[LAK on r²SCAN geometries] non-crystalline InGaZnO4 formed by cooling at 270 kelvin per picosecond, O atom (bonded to 1 In, 2 Ga and 2 Zn; 3.69 Å from the defect) at an O vacancy (charge +2; the missing O was bonded to 1 In and 2 Zn; nearest metals Zn at 1.9 Å, Zn at 2.3 Å, In at 2.4 Å, Zn at 3.3 Å and In at 3.3 Å) (remark: such values missed their lab check; a learned potential made the glass): quadrupole coupling C_Q of ¹⁷O = 2.85 MHz